At the the study of a defect (r²SCAN, against HSE06's band edges) level, the Na interstitial (Na_i) in BeB2O4 (I-42d, #122) shows an E_form (mid-gap Fermi level, growth conditions favoring the defect) of 8.62 eV and a Na_i formation energy (E_F at midgap, elemental Na reference) of 6.59 eV. According to the study of a defect (r²SCAN+rVV10, against HSE06's band edges), P incorporated on the S sublattice (P_S) in tetraarsenic trisulfide (As4S3) (Pnma, #62) has an E_form (mid-gap Fermi level, growth conditions favoring the defect) of 1.24 eV. At the the study of a defect (r²SCAN, against HSE06's band edges, with one trapped carrier's self-interaction removed) level, As on Se's site in Zn2Al2Se5 (P21) shows an E_form (mid-gap Fermi level, growth conditions favoring the defect) of 0.21 eV. At the the study of a defect (r²SCAN, against HSE06's band edges, with one trapped carrier's self-interaction removed) level, Be incorporated on the Al sublattice (Be_Al) in AlTlS2 (C2/c, #15) shows an E_form (mid-gap Fermi level, growth conditions favoring the defect) of 0.14 eV. According to the study of a defect (r²SCAN, against HSE06's band edges), B incorporated on the Si sublattice (B_Si) in Ac3Si6N11 (Pmmn, #59) has an E_form (mid-gap Fermi level, growth conditions favoring the defect) of 1.41 eV. At the the study of a defect (r²SCAN+rVV10, against HSE06's band edges) level, the H interstitial (H_i) in Ga3Si4S3 (P-3m1, #164) shows an E_form (mid-gap Fermi level, growth conditions favoring the defect) of 1.65 eV. At the the study of a defect (r²SCAN, against HSE06's band edges) level, the H interstitial (H_i) in TaAl3Ba3Si2O14 (P321, #150) shows an E_form (mid-gap Fermi level, growth conditions favoring the defect) of 1.01 eV. At the the study of a defect (r²SCAN, against HSE06's band edges) level, the H interstitial (H_i) in Cu4Si4As4SeS3 (R3m, #160) shows an E_form (mid-gap Fermi level, growth conditions favoring the defect) of 1.73 eV. At the the study of a defect (r²SCAN, against HSE06's band edges) level, P incorporated on the S sublattice (P_S) in Ga2Zn2S5 (C2, #5) shows an E_form (mid-gap Fermi level, growth conditions favoring the defect) of 1.16 eV. According to the study of a defect (r²SCAN, against HSE06's band edges), the H interstitial (H_i) in GaScTe2Se (Pnma, #62) has an E_form (mid-gap Fermi level, growth conditions favoring the defect) of 1.71 eV. At the the study of a defect (r²SCAN+rVV10, against HSE06's band edges, with one trapped carrier's self-interaction removed) level, Be incorporated on the Al sublattice (Be_Al) in Al4CdAs2S4 (C222, #21) shows an E_form (mid-gap Fermi level, growth conditions favoring the defect) of 1.01 eV. At the the study of a defect (r²SCAN+rVV10, against HSE06's band edges) level, P incorporated on the S sublattice (P_S) in GaZn2LiS4 (Pmn21, #31) shows an E_form (mid-gap Fermi level, growth conditions favoring the defect) of 1.19 eV. According to the study of a defect (r²SCAN, against HSE06's band edges), N on O's site in Sr4Al6O12Te (I-43m) has an E_form (mid-gap Fermi level, growth conditions favoring the defect) of 1.60 eV. According to the study of a defect (r²SCAN, against HSE06's band edges, with one trapped carrier's self-interaction removed), the H interstitial (H_i) in ordered Hf0.5Ti0.5O2 (I41md, #109) has an E_form (mid-gap Fermi level, growth conditions favoring the defect) of -0.03 eV. At the the study of a defect (r²SCAN, against HSE06's band edges) level, the H interstitial (H_i) in beta-gallium oxide (C2/m, #12) shows an E_form (mid-gap Fermi level, growth conditions favoring the defect) of -0.09 eV. According to the study of a defect (r²SCAN+rVV10, against HSE06's band edges, with one trapped carrier's self-interaction removed), Te on I's site in Ga2ThI6 (P21/c) has an E_form (mid-gap Fermi level, growth conditions favoring the defect) of 0.56 eV. According to the study of a defect (r²SCAN, against HSE06's band edges), Ni incorporated on the Cu sublattice (Ni_Cu) in Cu2Rb2TeS (Pmmn, #59) has an E_form (mid-gap Fermi level, growth conditions favoring the defect) of 0.75 eV. At the the study of a defect (r²SCAN, against HSE06's band edges, with one trapped carrier's self-interaction removed) level, C incorporated on the N sublattice (C_N) in Al3Ga4Zn3Ge3N13 (P63, #173) shows an E_form (mid-gap Fermi level, growth conditions favoring the defect) of 0.96 eV. At the the study of a defect (r²SCAN, against HSE06's band edges, with one trapped carrier's self-interaction removed) level, Na on Sr's site in double perovskite Sr2AlTaO6 (Fm-3m) shows an E_form (mid-gap Fermi level, growth conditions favoring the defect) of -0.40 eV. At the the study of a defect (r²SCAN, against HSE06's band edges) level, the H interstitial (H_i) in BeSiB2As4 (I-4, #82) shows an E_form (mid-gap Fermi level, growth conditions favoring the defect) of 2.42 eV. According to the study of a defect (r²SCAN+rVV10, against HSE06's band edges), the H interstitial (H_i) in Sn3Ca4Te7 (R-3m, #166) has an E_form (mid-gap Fermi level, growth conditions favoring the defect) of 1.49 eV. According to the study of a defect (r²SCAN+rVV10, against HSE06's band edges), C incorporated on the N sublattice (C_N) in tungsten hexaazide (W(N3)6) (P-3, #147) has an E_form (mid-gap Fermi level, growth conditions favoring the defect) of 0.62 eV. At the the study of a defect (r²SCAN+rVV10, against HSE06's band edges) level, P incorporated on the S sublattice (P_S) in Be2Zn2HgS5 (Cmc21, #36) shows an E_form (mid-gap Fermi level, growth conditions favoring the defect) of 1.12 eV. According to the study of a defect (r²SCAN, against HSE06's band edges), Na incorporated on the Sr sublattice (Na_Sr) in SnSr4N4 (P-1, #2) has an E_form (mid-gap Fermi level, growth conditions favoring the defect) of 1.39 eV.